When trigonal GeSeSn2Te2 (P3m1, trigonal) (ε_biax = +1% in the (0001) plane, all other strains zero) is calculated with GGA-PBEsol, the calculated minimum vertical band gap is 0.248 eV.